Calculated properties

Compound	Symmetry	Case	Theory	Atomic volume [Å3/atom]
ordered Sn0.625Ge0.375	Cm	+2% uniaxial strain along [010]	r2SCAN	30.7